DFT results

When the reaction O-H* + ZrCl4 → O-ZrCl3* + HCl (first ligand exchange) on chlorinated α-Al₂O₃(0001) with surface densities of 5.1 nm⁻² terminal Cl and 5.1 nm⁻² bridging OH (simulation cell of area 1.37 nm²) is calculated with r²SCAN+rVV10, the Δμ_z per cell (z outward, surface after the step minus surface before, any gaseous product removed) is 0.13 e Å.
We ran r²SCAN+rVV10 on the etch step COF2(g) → COF (on 1 Ge and 1 Si) + F (on 1 Si) (COF2 breaking its C-F bond) on bare Si0.5Ge0.5(100), with buckled dimers (p(2×2)) (1.22 nm² cell) (remark: one random arrangement of the alloy; the saddle covers only a later part of the step) and found that its change in the slab's outward dipole per simulation cell on going from the unreacted surface to the saddle point is -0.15 e Å, its Hirshfeld charge at the saddle point on the Ge atom taking part in the reaction is 0.05 e, its Hirshfeld charge at the saddle point on the Si atom taking part in the reaction is 0.14 e, its Hirshfeld charge at the saddle point on the C atom taking part in the reaction is 0.18 e and its Hirshfeld charge at the saddle point on the F atom taking part in the reaction is -0.15 e.
When the etch step *ZnF + HF(g) → *ZnF-F + H (on 1 O), where F is shared with Zn (HF splitting its H-F bond; once the site has reacted with 1 HF) on clean wurtzite ZnO(101̄0) surface (in-plane cell area of 1.34 nm²) is calculated with r²SCAN+rVV10, the shift in the cell's outward dipole moment in the adsorbed-product state, referenced to the surface before the step is -0.09 e Å.
We ran r²SCAN+rVV10 on the etch step (*C)3CF + HF(g) → (*C)2CF2 + *CH (HF breaking the C-C back bond) on diamond(111) surface with a full monolayer of F, one per top C atom (in-plane cell area of 0.88 nm²) and found that its change in the slab's outward dipole per simulation cell on going from the unreacted surface to the saddle point is -0.15 e Å and its shift in the cell's outward dipole moment in the adsorbed-product state, referenced to the surface before the step is 0.05 e Å.